[PET-OMat-S (machine-learned potential)] rock-salt HfN [Fm-3m, no. 225], -0.5% biaxial strain in the (001) plane: lowest zone-center optical phonon frequency (negative if imaginary) = 468.2 1/cm